a-Al2O3 between two TaN(001) contacts (4.8 extra O/nm²), N atom (bonded to 4 Ta at 2.03 to 2.38 Å and 1 La at 2.51 Å; bonded to the added La; in the electrode's outer plane) at La on Ta's site (0.8 Å outside the electrode's outer plane) in a stack by r²SCAN ΔSCF (remark: atoms' shifts narrowly missed their lab check; one small model of the interface; the stack has a lower, rebuilt form; includes a wider rearrangement of the stack; atoms move off their sites) → core-level N 1s binding energy (from the Fermi level, calibrated to one measured line) 396.95 eV, core-level N 1s binding-energy shift (relative to the mean line inside the electrode without the defect) -1.20 eV
clean Ge(100)-p(2×2) with buckled dimers, N atom (bonded to H and 2 C) of intact adsorbed pyrrole, adsorbate coverage of 0.78 per nm² by PBEsol ΔSCF on r²SCAN+rVV10 geometries (remark: less sure, as electrons probably drifted into a level that the hole pulls down) → core-level N 1s binding energy (from the vacuum level of the adsorbate-free surface, calibrated to one measured line) 405.38 eV